Relaxed structures from a DFT study of Co substituting for Al at the coincidence interface of RhAl(110) with O-terminated α-quartz SiO2(0001)

They can include metastable forms and reference structures, such as a clean host or a free molecule. Learned potentials proposed many of the starting structures, and made any amorphous part.

A periodic cell (Al60CoO72Rh61Si30, net moment 3.1 μB), relaxed in r2SCAN with the first 38 atoms held:
224
Lattice="0 8.4245 0 -14.8926 0 0 0.5693 0.2004 23.4122" pbc="T T T"
Al -10.177 3.389 0.026
Al -4.3 7.672 0.021
Rh -2.67 1.131 0.125
Al -13.15 7.569 0.123
Rh -14.691 1.071 0.217
Rh -8.863 1.084 0.192
Rh -11.723 1.167 0.22
Rh -5.828 1.233 0.186
Rh -11.788 5.259 0.218
Rh -14.634 5.407 0.199
Rh -8.808 5.444 0.193
Rh -5.75 5.397 0.224
Rh -2.781 5.425 0.198
Si -7.641 7.001 20.704
Si -2.621 7.114 20.727
Si -10.2 2.523 20.787
Si -0.187 2.791 20.788
Si -5.125 2.963 20.756
Si -12.622 6.789 20.821
O -1.437 8.027 21.31
O -3.936 3.695 21.536
O -11.61 2.44 21.59
O -14.025 6.661 21.62
O -8.972 6.839 21.62
O -6.437 7.47 21.654
O -1.427 2.673 21.831
O -6.325 2.757 21.832
O -9.073 2.814 21.922
O -14.063 3.468 21.922
O -3.625 6.866 21.979
O -11.574 7.216 22.04
Al -0.347 7.653 22.608
Al -12.498 3.417 22.828
Al -9.851 7.687 22.899
Al -3.614 3.521 23.243
Al -6.742 3.625 23.315
Al -0.682 3.595 23.274
Al -6.664 7.776 23.361
Al -1.287 1.24 2.146
Al -7.277 1.262 2.138
Al -4.256 1.27 2.085
Rh -2.769 3.341 2.111
Rh -14.691 3.366 2.13
Al -7.254 5.485 2.132
Al -1.296 5.472 2.119
Al -13.203 1.261 2.173
Al -10.226 1.251 2.178
Rh -11.707 3.348 2.187
Rh -8.718 3.376 2.159
Rh -5.757 3.372 2.155
Al -13.198 5.451 2.197
Al -10.231 5.479 2.171
Al -4.263 5.469 2.156
Rh -14.704 7.542 2.191
Rh -11.681 7.568 2.187
Rh -8.73 7.582 2.187
Rh -5.757 7.598 2.161
Rh -2.792 7.597 2.166
Al -13.201 3.363 4.221
Al -10.224 3.373 4.228
Al -7.233 3.378 4.23
Al -4.269 3.366 4.197
Al -1.282 3.365 4.185
Rh -2.777 5.465 4.245
Al -13.197 7.576 4.214
Al -7.254 7.589 4.224
Al -4.261 7.59 4.215
Al -1.3 7.573 4.225
Rh -14.689 1.256 4.257
Rh -11.706 1.266 4.29
Rh -8.73 1.289 4.28
Rh -5.756 1.274 4.252
Rh -2.782 1.277 4.252
Rh -14.696 5.471 4.275
Rh -11.705 5.48 4.287
Rh -8.725 5.476 4.277
Rh -5.757 5.489 4.263
Al -10.2 7.583 4.259
Rh -14.688 3.37 6.313
Rh -11.707 3.382 6.342
Rh -8.732 3.389 6.343
Rh -5.758 3.385 6.334
Rh -2.781 3.37 6.3
Rh -14.682 7.582 6.324
Rh -11.716 7.591 6.344
Rh -8.724 7.599 6.345
Rh -5.758 7.592 6.323
Rh -2.78 7.582 6.312
Al -13.194 1.264 6.38
Al -10.209 1.274 6.405
Al -7.235 1.263 6.406
Al -4.283 1.268 6.37
Al -1.288 1.258 6.354
Al -13.199 5.48 6.388
Al -10.214 5.486 6.396
Al -7.243 5.501 6.409
Al -4.267 5.481 6.37
Al -1.295 5.477 6.37
Rh -2.769 1.237 8.387
Rh -14.672 1.251 8.427
Rh -11.707 1.285 8.441
Al -1.288 3.349 8.379
Al -13.209 3.378 8.43
Al -7.258 3.385 8.444
Al -4.281 3.375 8.431
Rh -2.785 5.479 8.395
Rh 0.205 5.485 8.426
Al -10.229 7.598 8.437
Al -4.338 7.584 8.436
Al -1.241 7.592 8.431
Rh -8.729 1.282 8.464
Rh -5.745 1.28 8.47
Al -10.215 3.386 8.483
Rh -11.715 5.473 8.458
Rh -8.738 5.504 8.456
Rh -5.748 5.486 8.475
Al -13.21 7.582 8.475
Co -7.215 7.61 8.522
Rh 0.122 3.404 10.344
Rh -11.769 3.285 10.404
Rh -8.718 3.34 10.405
Rh -5.751 3.303 10.428
Rh -2.802 3.431 10.362
Rh -2.748 7.481 10.351
Rh -11.74 7.553 10.392
Rh -8.777 7.57 10.403
Rh 0.181 7.448 10.495
Rh -5.705 7.603 10.561
Al -13.295 1.238 10.717
Al -4.094 1.228 10.69
Al -10.258 1.318 10.702
Rh -1.357 1.256 10.675
Al -7.265 5.579 10.652
Al -1.325 5.4 10.821
Al -13.202 5.451 10.764
Al -10.177 5.478 10.768
Al -7.194 1.263 10.919
Al -4.259 5.514 10.872
O -9.854 0.295 12.127
O -12.635 4.492 12.183
O -7.076 4.639 12.17
O -13.389 1.485 12.443
O -4.083 1.416 12.541
O -10.359 5.653 12.51
O -7.593 1.452 12.642
Al -3.997 3.25 12.645
Al -1.769 7.463 12.56
O -4.586 5.088 12.683
O -1.432 5.644 12.696
O -5.459 7.606 12.787
O -0.204 7.998 13.029
Si -8.77 0.581 13.324
Si -11.476 4.811 13.301
Si -6.06 4.807 13.401
Si -4.501 0.179 13.523
Si -13.954 0.56 13.614
O -2.551 3.368 13.56
O -10.757 3.492 13.914
Si -1.629 4.598 13.944
O -8.157 7.633 13.923
O -5.449 3.328 13.982
O -2.993 7.817 13.984
O -12.742 8.102 14.24
O -0.23 4.013 14.493
O -12.205 5.543 14.545
O -9.553 1.28 14.56
O -6.784 5.508 14.652
O 0.261 1.406 14.815
O -4.933 0.932 14.896
O -2.317 5.508 15.102
Si -10.295 2.577 15.153
Si -7.717 6.757 15.185
Si -12.642 6.89 15.298
Si -5.355 2.415 15.381
Si -0.174 2.765 15.534
Si -2.78 6.99 15.469
O -11.613 2.207 16.018
O -6.802 2.41 16.029
O -9.064 6.331 15.984
O -14.087 6.723 16.013
O -4.213 6.962 16.145
O -1.629 2.564 16.203
O -9.259 3.294 16.183
O -4.231 3.064 16.335
O -6.782 7.536 16.252
O -11.548 7.203 16.437
O -1.637 7.686 16.357
O -14.012 3.138 16.684
Si -7.917 3.016 17.034
Si -10.09 6.969 17.07
Si -0.26 7.219 17.111
Si -5.447 7.342 17.131
Si -12.527 2.813 17.198
Si -2.848 2.923 17.185
O -7.4 4.409 17.643
O -9.597 8.414 17.586
O -11.935 4.193 17.78
O -5.15 0.317 17.873
O 0.28 8.493 17.945
O -2.544 4.302 17.972
O -0.538 5.991 18.114
O -5.56 6.142 18.194
O -2.985 1.734 18.262
O -8.108 1.984 18.256
O -12.598 1.731 18.392
O -10.189 6.012 18.376
Si -8.856 0.683 18.837
Si -6.463 4.968 18.836
Si -4.047 0.754 18.98
Si -11.106 4.845 18.996
Si -1.426 4.938 18.956
Si -13.616 0.683 19.059
O -5.543 3.786 19.419
O -0.46 3.773 19.543
O -3.3 7.838 19.456
O -7.823 8.071 19.497
O -10.195 3.737 19.716
O -12.714 7.945 19.714
O -9.9 1.146 19.992
O -7.357 5.556 20.034
O -12.138 5.431 20.112
O 0.427 1.422 20.219
O -4.716 1.479 20.239
O -2.107 5.675 20.203

A periodic cell (Al60CoO72Rh61Si30, net moment 3.3 μB), relaxed in r2SCAN with the first 38 atoms held:
224
Lattice="0 8.4245 0 -14.8926 0 0 0.5693 0.2004 23.4122" pbc="T T T"
Al -10.177 3.389 0.026
Al -4.3 7.672 0.021
Rh -2.67 1.131 0.125
Al -13.15 7.569 0.123
Rh -14.691 1.071 0.217
Rh -8.863 1.084 0.192
Rh -11.723 1.167 0.22
Rh -5.828 1.233 0.186
Rh -11.788 5.259 0.218
Rh -14.634 5.407 0.199
Rh -8.808 5.444 0.193
Rh -5.75 5.397 0.224
Rh -2.781 5.425 0.198
Si -7.641 7.001 20.704
Si -2.621 7.114 20.727
Si -10.2 2.523 20.787
Si -0.187 2.791 20.788
Si -5.125 2.963 20.756
Si -12.622 6.789 20.821
O -1.437 8.027 21.31
O -3.936 3.695 21.536
O -11.61 2.44 21.59
O -14.025 6.661 21.62
O -8.972 6.839 21.62
O -6.437 7.47 21.654
O -1.427 2.673 21.831
O -6.325 2.757 21.832
O -9.073 2.814 21.922
O -14.063 3.468 21.922
O -3.625 6.866 21.979
O -11.574 7.216 22.04
Al -0.347 7.653 22.608
Al -12.498 3.417 22.828
Al -9.851 7.687 22.899
Al -3.614 3.521 23.243
Al -6.742 3.625 23.315
Al -0.682 3.595 23.274
Al -6.664 7.776 23.361
Al -1.285 1.241 2.146
Al -7.277 1.261 2.139
Al -4.255 1.27 2.085
Rh -2.768 3.341 2.111
Rh -14.688 3.365 2.131
Al -7.253 5.485 2.132
Al -1.294 5.472 2.119
Al -13.202 1.261 2.174
Al -10.226 1.25 2.177
Rh -11.706 3.347 2.186
Rh -8.718 3.376 2.16
Rh -5.759 3.372 2.158
Al -13.197 5.451 2.197
Al -10.231 5.48 2.17
Al -4.262 5.469 2.155
Rh -14.702 7.542 2.192
Rh -11.682 7.567 2.183
Rh -8.73 7.583 2.185
Rh -5.755 7.598 2.162
Rh -2.788 7.597 2.164
Al -13.196 3.363 4.226
Al -10.225 3.373 4.229
Al -7.234 3.377 4.232
Al -4.266 3.366 4.196
Al -1.279 3.365 4.184
Rh -2.775 5.465 4.244
Al -13.195 7.575 4.215
Al -7.255 7.589 4.222
Al -4.256 7.59 4.21
Al -1.297 7.573 4.225
Rh -14.687 1.256 4.258
Rh -11.704 1.261 4.287
Rh -8.731 1.283 4.28
Rh -5.754 1.271 4.256
Rh -2.779 1.276 4.25
Rh -14.693 5.471 4.276
Rh -11.704 5.482 4.283
Rh -8.725 5.482 4.277
Rh -5.756 5.493 4.268
Al -10.203 7.582 4.257
Rh -14.691 3.37 6.314
Rh -11.709 3.382 6.333
Rh -8.723 3.389 6.333
Rh -5.749 3.385 6.339
Rh -2.779 3.37 6.3
Rh -14.679 7.582 6.323
Rh -11.709 7.59 6.342
Rh -5.763 7.593 6.333
Rh -2.782 7.581 6.311
Al -13.188 1.264 6.382
Al -10.212 1.286 6.418
Al -7.238 1.273 6.391
Al -4.276 1.267 6.364
Al -1.286 1.257 6.353
Al -13.194 5.48 6.39
Al -10.214 5.474 6.408
Al -7.243 5.492 6.399
Al -4.263 5.48 6.367
Al -1.292 5.477 6.371
Rh -8.722 7.599 6.351
Rh -14.675 1.248 8.425
Rh -2.771 1.232 8.386
Al -1.285 3.348 8.38
Al -13.198 3.378 8.426
Al -7.261 3.383 8.43
Al -4.269 3.371 8.427
Rh -2.786 5.479 8.395
Rh 0.203 5.487 8.428
Al -10.237 7.597 8.448
Al -4.32 7.58 8.434
Al -1.234 7.591 8.431
Rh -11.715 1.275 8.452
Rh -8.71 1.266 8.464
Rh -5.746 1.263 8.456
Co -10.212 3.384 8.487
Rh -11.713 5.481 8.461
Rh -8.715 5.516 8.46
Rh -5.749 5.499 8.474
Al -13.203 7.582 8.48
Al -7.225 7.609 8.523
Rh 0.126 3.405 10.343
Rh -11.763 3.309 10.404
Rh -8.699 3.343 10.399
Rh -5.741 3.302 10.409
Rh -2.796 3.428 10.362
Rh -11.738 7.542 10.406
Rh -8.786 7.537 10.416
Rh -2.744 7.482 10.35
Rh 0.184 7.448 10.502
Rh -5.695 7.601 10.552
Al -13.284 1.243 10.712
Al -4.091 1.228 10.69
Al -10.253 1.328 10.687
Rh -1.353 1.255 10.674
Al -7.257 5.575 10.659
Al -13.207 5.449 10.776
Al -1.323 5.4 10.823
Al -10.185 5.455 10.773
Al -7.183 1.26 10.908
Al -4.254 5.51 10.866
O -9.833 0.32 12.112
O -12.658 4.472 12.196
O -7.093 4.645 12.182
O -13.381 1.482 12.439
O -4.087 1.417 12.54
O -10.393 5.669 12.511
O -7.57 1.452 12.633
Al -4.001 3.25 12.646
Al -1.772 7.462 12.562
O -4.593 5.084 12.674
O -1.437 5.644 12.699
O -5.466 7.604 12.798
O -0.2 7.998 13.011
Si -8.755 0.594 13.317
Si -11.496 4.81 13.305
Si -6.065 4.81 13.403
Si -4.507 0.18 13.525
Si -13.954 0.56 13.607
O -2.558 3.369 13.564
O -10.757 3.502 13.916
Si -1.635 4.599 13.948
O -8.157 7.64 13.919
O -5.453 3.331 13.984
O -2.995 7.82 13.985
O -12.746 8.103 14.241
O -0.235 4.014 14.495
O -12.225 5.54 14.55
O -9.538 1.296 14.551
O -6.781 5.515 14.657
O 0.25 1.405 14.802
O -4.932 0.938 14.899
O -2.323 5.51 15.104
Si -10.291 2.583 15.151
Si -7.718 6.763 15.183
Si -12.65 6.892 15.3
Si -5.356 2.419 15.383
Si -0.178 2.762 15.53
Si -2.787 6.993 15.471
O -11.607 2.204 16.015
O -6.803 2.413 16.031
O -9.067 6.335 15.978
O -14.096 6.731 16.014
O -4.221 6.965 16.142
O -1.63 2.562 16.204
O -9.26 3.3 16.186
O -4.232 3.068 16.336
O -6.789 7.543 16.255
O -11.553 7.2 16.436
O -1.646 7.687 16.362
O -14.009 3.13 16.676
Si -7.918 3.017 17.036
Si -10.093 6.969 17.067
Si -0.268 7.223 17.114
Si -5.453 7.344 17.131
Si -12.525 2.809 17.194
Si -2.849 2.924 17.186
O -7.402 4.41 17.647
O -9.602 8.413 17.586
O -11.938 4.189 17.779
O -5.152 0.318 17.875
O 0.273 8.496 17.948
O -2.543 4.302 17.972
O -0.54 5.993 18.116
O -5.563 6.144 18.194
O -2.986 1.735 18.262
O -8.11 1.983 18.255
O -12.597 1.726 18.388
O -10.189 6.008 18.372
Si -8.858 0.682 18.836
Si -6.463 4.969 18.838
Si -4.047 0.754 18.981
Si -11.108 4.843 18.994
Si -1.426 4.938 18.957
Si -13.617 0.683 19.058
O -5.542 3.787 19.419
O -0.46 3.773 19.543
O -3.3 7.838 19.456
O -7.825 8.07 19.495
O -10.196 3.737 19.715
O -12.716 7.943 19.713
O -9.9 1.146 19.993
O -7.356 5.555 20.036
O -12.138 5.432 20.111
O 0.43 1.424 20.22
O -4.716 1.479 20.24
O -2.108 5.674 20.204

A slab (Al60CoO72Rh61Si30, net moment 4.5 μB), relaxed in r2SCAN with the first 38 atoms held:
224
Lattice="0 8.4245 0 -14.8926 0 0 0 0 36.87" pbc="T T F"
Si -5.125 2.963 15.341
Si -7.641 7.001 15.289
Si -2.621 7.114 15.312
Si -10.2 2.523 15.372
Si -0.187 2.791 15.373
Si -12.622 6.789 15.406
O -1.437 8.027 15.895
O -3.936 3.695 16.121
O -11.61 2.44 16.175
O -14.025 6.661 16.205
O -8.972 6.839 16.205
O -6.437 7.47 16.239
O -1.427 2.673 16.416
O -6.325 2.757 16.416
O -9.073 2.814 16.507
O -14.063 3.468 16.507
O -3.625 6.866 16.564
O -11.574 7.216 16.624
Al -0.347 7.653 17.193
Al -12.498 3.417 17.413
Al -9.851 7.687 17.483
Al -3.614 3.521 17.828
Al -6.742 3.625 17.899
Al -0.682 3.595 17.859
Al -6.664 7.776 17.946
Al -9.608 3.59 18.023
Al -3.731 7.873 18.018
Rh -2.101 1.332 18.122
Al -12.581 7.77 18.12
Rh -14.122 1.272 18.214
Rh -8.294 1.284 18.189
Rh -11.154 1.368 18.217
Rh -5.258 1.433 18.183
Rh -11.219 5.459 18.215
Rh -14.065 5.607 18.196
Rh -8.239 5.644 18.19
Rh -5.18 5.597 18.221
Rh -2.212 5.625 18.195
O -2.749 1.038 6.5
O -8.44 1.499 6.644
O -6.136 5.409 6.628
O -11.154 5.582 6.606
O -4.102 1.056 6.682
O -13.623 1.513 6.816
O -1.945 4.702 6.778
O -10.154 6.41 7.567
O -5.233 6.354 7.575
O -12.614 2.353 7.749
O -7.538 2.224 7.769
Si -8.527 0.997 8.18
Si -3.429 1.279 8.244
Si -6.109 5.15 8.224
Si -11.075 5.219 8.18
Si -2.045 4.264 8.331
Si -13.467 1.124 8.382
O -2.78 2.787 8.406
O -10.401 3.882 8.716
O -7.963 8.016 8.658
O -12.764 8.185 8.821
O -2.747 8.322 8.807
O -5.372 3.91 8.883
O -9.789 1.352 9.118
O -0.625 3.974 9.095
O -2.642 5.586 9.11
O -4.756 1.387 9.219
O -7.347 5.526 9.182
O -12.265 5.624 9.189
O -14.658 1.446 9.415
Si -10.301 2.715 9.815
Si -7.879 6.906 9.822
Si -2.874 7.042 9.807
Si -12.751 6.986 9.907
Si -5.294 2.707 9.957
Si -0.334 2.79 10.14
O -11.739 2.402 10.496
O -9.327 6.581 10.476
O -14.214 6.783 10.521
O -4.344 6.966 10.496
O -6.757 2.419 10.594
O -1.681 2.394 10.93
O -9.271 3.175 10.969
O -1.808 7.322 11.014
O -6.887 7.451 10.974
O -4.26 3.161 11.121
O -11.75 7.338 11.13
O -14.118 3.274 11.21
Si -5.421 7.315 11.644
Si -12.656 2.884 11.743
Si -7.829 2.985 11.664
Si -10.259 7.104 11.69
Si -0.361 7.159 11.69
Si -2.863 2.931 11.886
O -9.689 0.086 12.223
O -7.355 4.411 12.238
O -5.078 0.289 12.392
O -12.022 4.199 12.415
O -14.749 0.049 12.515
O -2.446 4.347 12.543
O -12.724 1.697 12.839
O -0.383 5.97 12.782
O -5.463 6.131 12.751
O -7.978 1.951 12.901
O -10.267 6.045 12.927
O -3.006 1.81 13.03
Si -8.834 0.704 13.44
Si -6.4 4.995 13.406
Si -13.698 0.651 13.589
Si -4.081 0.746 13.585
Si -11.129 4.848 13.581
Si -1.36 4.96 13.558
O -5.506 3.806 14.016
O -0.426 3.776 14.144
O -3.325 7.839 14.069
O -7.843 8.046 14.074
O -10.203 3.737 14.289
O -12.767 7.931 14.273
O -9.879 1.15 14.602
O -7.311 5.573 14.606
O -12.121 5.423 14.739
O -14.468 1.421 14.797
O -4.811 1.446 14.835
O -2.077 5.683 14.8
Al -0.716 1.442 20.143
Al -6.707 1.459 20.131
Al -3.684 1.47 20.08
Rh -2.197 3.541 20.116
Rh -14.125 3.567 20.136
Al -6.684 5.682 20.122
Al -3.69 5.668 20.147
Al -0.726 5.673 20.113
Al -9.66 1.449 20.172
Al -12.639 1.462 20.17
Rh -11.143 3.545 20.187
Rh -8.15 3.574 20.155
Rh -5.184 3.57 20.155
Al -12.632 5.65 20.191
Al -9.666 5.677 20.16
Rh -14.134 7.744 20.193
Rh -11.119 7.768 20.185
Rh -8.163 7.779 20.182
Rh -5.186 7.797 20.158
Rh -2.218 7.8 20.169
Rh -5.181 1.467 22.25
Al -12.639 3.561 22.229
Al -9.658 3.568 22.224
Al -6.663 3.571 22.221
Al -3.693 3.565 22.203
Al -0.71 3.565 22.199
Rh -2.204 5.667 22.243
Al -12.634 7.778 22.224
Al -9.638 7.781 22.245
Al -6.684 7.788 22.218
Al -3.687 7.792 22.209
Al -0.726 7.779 22.231
Rh -14.125 1.457 22.267
Rh -11.145 1.461 22.29
Rh -8.163 1.481 22.273
Rh -2.208 1.48 22.259
Rh -14.128 5.674 22.275
Rh -11.14 5.677 22.279
Rh -8.16 5.672 22.268
Rh -5.186 5.689 22.251
Rh -14.122 3.575 24.341
Rh -8.163 3.577 24.349
Rh -5.188 3.581 24.329
Rh -2.207 3.582 24.328
Al -6.679 5.684 24.349
Al -3.696 5.682 24.336
Rh -14.121 7.787 24.349
Rh -8.161 7.795 24.349
Rh -5.19 7.789 24.33
Rh -2.21 7.786 24.327
Al -12.646 1.468 24.379
Al -9.652 1.472 24.371
Al -6.658 1.473 24.364
Al -3.687 1.472 24.363
Al -0.732 1.471 24.377
Rh -11.137 3.58 24.351
Al -12.632 5.681 24.359
Al -9.645 5.681 24.363
Al -0.719 5.679 24.36
Rh -11.137 7.787 24.351
Rh -11.138 1.472 26.431
Rh -8.16 1.472 26.424
Rh -5.181 1.473 26.429
Rh -2.209 1.469 26.448
Al -3.713 3.567 26.44
Rh -14.105 5.682 26.415
Rh -11.131 5.684 26.424
Rh -8.161 5.685 26.422
Rh -5.197 5.683 26.396
Rh -2.223 5.685 26.391
Al -3.718 7.8 26.441
Rh -14.127 1.472 26.452
Al -12.611 3.574 26.46
Al -9.647 3.578 26.488
Al -6.676 3.577 26.474
Al -0.719 3.56 26.471
Al -12.61 7.793 26.463
Al -9.647 7.79 26.488
Al -6.675 7.791 26.476
Al -0.718 7.805 26.473
Rh -5.179 3.585 28.448
Rh -5.18 7.778 28.448
Rh -11.142 3.562 28.481
Rh -8.159 3.575 28.477
Rh -14.096 3.663 28.48
Rh -2.232 3.692 28.456
Rh -14.097 7.704 28.48
Rh -2.233 7.676 28.454
Rh -11.142 7.804 28.482
Rh -8.16 7.792 28.479
Al -12.747 1.472 28.635
Al -9.643 1.472 28.62
Al -6.631 1.471 28.621
Al -9.65 5.684 28.628
Al -6.663 5.683 28.615
Al -3.75 5.684 28.609
Al -0.719 5.683 28.559
Co -3.618 1.47 28.692
Al -12.588 5.682 28.65
Rh -0.769 1.471 28.878
Al -0.74 3.307 30.326
Al -0.743 8.058 30.326

A slab (Al60CoO72Rh61Si30, net moment 4.3 μB), relaxed in r2SCAN with the first 38 atoms held:
224
Lattice="0 8.4245 0 -14.8926 0 0 0 0 36.87" pbc="T T F"
Si -5.125 2.963 15.341
Si -7.641 7.001 15.289
Si -2.621 7.114 15.312
Si -10.2 2.523 15.372
Si -0.187 2.791 15.373
Si -12.622 6.789 15.406
O -1.437 8.027 15.895
O -3.936 3.695 16.121
O -11.61 2.44 16.175
O -14.025 6.661 16.205
O -8.972 6.839 16.205
O -6.437 7.47 16.239
O -1.427 2.673 16.416
O -6.325 2.757 16.416
O -9.073 2.814 16.507
O -14.063 3.468 16.507
O -3.625 6.866 16.564
O -11.574 7.216 16.624
Al -0.347 7.653 17.193
Al -12.498 3.417 17.413
Al -9.851 7.687 17.483
Al -3.614 3.521 17.828
Al -6.742 3.625 17.899
Al -0.682 3.595 17.859
Al -6.664 7.776 17.946
Al -9.608 3.59 18.023
Al -3.731 7.873 18.018
Rh -2.101 1.332 18.122
Al -12.581 7.77 18.12
Rh -14.122 1.272 18.214
Rh -8.294 1.284 18.189
Rh -11.154 1.368 18.217
Rh -5.258 1.433 18.183
Rh -11.219 5.459 18.215
Rh -14.065 5.607 18.196
Rh -8.239 5.644 18.19
Rh -5.18 5.597 18.221
Rh -2.212 5.625 18.195
O -2.748 1.037 6.5
O -8.44 1.499 6.645
O -6.135 5.409 6.628
O -11.153 5.582 6.607
O -4.101 1.057 6.682
O -13.623 1.513 6.816
O -1.944 4.702 6.778
O -10.154 6.41 7.568
O -5.233 6.354 7.576
O -12.614 2.353 7.749
O -7.538 2.224 7.769
Si -8.527 0.997 8.18
Si -3.429 1.279 8.245
Si -6.109 5.15 8.224
Si -11.075 5.219 8.18
Si -2.044 4.264 8.331
Si -13.467 1.123 8.382
O -2.779 2.787 8.406
O -10.401 3.881 8.716
O -7.963 8.016 8.658
O -12.765 8.184 8.82
O -2.747 8.321 8.808
O -5.371 3.909 8.883
O -9.789 1.351 9.119
O -0.624 3.973 9.096
O -2.641 5.585 9.11
O -4.755 1.387 9.22
O -7.346 5.526 9.182
O -12.264 5.623 9.19
O -14.658 1.446 9.415
Si -10.3 2.714 9.815
Si -7.878 6.906 9.822
Si -2.874 7.041 9.807
Si -12.751 6.986 9.907
Si -5.294 2.706 9.957
Si -0.333 2.789 10.14
O -11.738 2.402 10.496
O -9.327 6.581 10.476
O -14.213 6.782 10.521
O -4.343 6.965 10.496
O -6.757 2.419 10.594
O -1.681 2.394 10.93
O -9.271 3.175 10.969
O -1.808 7.322 11.014
O -6.887 7.451 10.974
O -4.26 3.161 11.122
O -11.749 7.338 11.129
O -14.118 3.273 11.211
Si -5.421 7.315 11.644
Si -12.655 2.884 11.743
Si -7.829 2.985 11.664
Si -10.259 7.104 11.69
Si -0.36 7.159 11.691
Si -2.863 2.932 11.886
O -9.689 0.086 12.223
O -7.354 4.411 12.237
O -5.077 0.289 12.391
O -12.022 4.199 12.415
O -14.748 0.049 12.514
O -2.445 4.348 12.542
O -12.723 1.697 12.84
O -0.383 5.97 12.783
O -5.463 6.132 12.752
O -7.978 1.952 12.901
O -10.267 6.045 12.927
O -3.006 1.811 13.031
Si -8.833 0.705 13.44
Si -6.4 4.995 13.406
Si -13.698 0.651 13.589
Si -4.081 0.746 13.585
Si -11.129 4.848 13.581
Si -1.36 4.96 13.559
O -5.506 3.807 14.017
O -0.426 3.776 14.144
O -3.324 7.839 14.069
O -7.843 8.046 14.074
O -10.203 3.737 14.289
O -12.767 7.931 14.273
O -9.878 1.15 14.602
O -7.311 5.573 14.606
O -12.121 5.423 14.739
O -14.468 1.421 14.796
O -4.812 1.446 14.835
O -2.077 5.683 14.8
Al -0.718 1.443 20.141
Al -6.707 1.459 20.132
Al -3.685 1.471 20.08
Rh -2.199 3.543 20.116
Rh -14.126 3.569 20.133
Al -6.684 5.681 20.124
Al -3.691 5.668 20.149
Al -0.728 5.674 20.113
Al -9.66 1.449 20.17
Al -12.637 1.462 20.166
Rh -11.141 3.546 20.184
Rh -8.148 3.574 20.157
Rh -5.185 3.57 20.156
Al -12.632 5.651 20.19
Al -9.664 5.677 20.162
Rh -14.135 7.743 20.19
Rh -11.118 7.767 20.184
Rh -8.162 7.779 20.184
Rh -5.186 7.797 20.16
Rh -2.22 7.8 20.169
Al -12.636 3.562 22.224
Al -9.661 3.568 22.226
Al -6.66 3.572 22.226
Al -3.695 3.567 22.207
Al -0.712 3.567 22.195
Rh -2.207 5.668 22.246
Al -12.633 7.776 22.219
Al -9.637 7.779 22.246
Al -6.684 7.787 22.223
Al -3.688 7.792 22.212
Al -0.729 7.778 22.229
Rh -14.122 1.458 22.254
Rh -11.144 1.46 22.286
Rh -8.165 1.481 22.272
Rh -5.182 1.466 22.251
Rh -2.21 1.481 22.256
Rh -14.131 5.672 22.272
Rh -11.139 5.676 22.277
Rh -8.156 5.671 22.275
Rh -5.186 5.69 22.259
Al -0.721 1.468 24.346
Rh -14.119 3.573 24.331
Rh -8.168 3.574 24.347
Rh -5.186 3.577 24.335
Rh -2.205 3.581 24.33
Al -3.697 5.679 24.349
Rh -14.12 7.788 24.333
Rh -11.138 7.784 24.349
Rh -5.189 7.793 24.344
Rh -2.214 7.79 24.331
Al -12.639 1.467 24.37
Al -9.659 1.47 24.372
Al -6.664 1.471 24.356
Al -3.691 1.476 24.364
Rh -11.142 3.578 24.353
Al -12.635 5.679 24.354
Al -9.645 5.679 24.364
Al -6.67 5.682 24.368
Al -0.725 5.682 24.364
Rh -8.16 7.793 24.353
Rh -14.131 1.453 26.421
Rh -11.146 1.47 26.434
Rh -8.164 1.466 26.421
Rh -5.188 1.495 26.427
Rh -2.187 1.476 26.421
Rh -14.105 5.696 26.401
Rh -11.138 5.677 26.42
Rh -8.169 5.684 26.428
Rh -5.19 5.657 26.426
Rh -2.214 5.677 26.407
Al -12.639 3.573 26.477
Al -9.656 3.572 26.49
Al -6.703 3.578 26.46
Al -3.693 3.585 26.472
Al -0.692 3.567 26.452
Al -12.612 7.791 26.458
Al -9.657 7.788 26.487
Al -6.671 7.787 26.485
Al -3.72 7.777 26.455
Al -0.715 7.803 26.472
Rh -5.208 3.527 28.511
Rh -11.154 3.551 28.481
Rh -8.165 3.573 28.482
Rh -2.2 3.631 28.484
Rh -14.12 3.673 28.454
Rh -14.096 7.677 28.479
Rh -2.22 7.718 28.456
Rh -11.149 7.793 28.478
Rh -8.17 7.779 28.48
Rh -5.189 7.833 28.457
Al -3.578 1.436 28.578
Al -12.779 1.47 28.639
Al -9.654 1.464 28.625
Al -6.691 1.454 28.637
Al -12.594 5.665 28.643
Al -9.668 5.672 28.629
Al -6.639 5.686 28.619
Al -0.742 5.668 28.587
Co -3.73 5.724 28.67
Rh -0.678 1.494 28.808
Al -3.689 3.822 30.309
Al -0.732 8.131 30.327
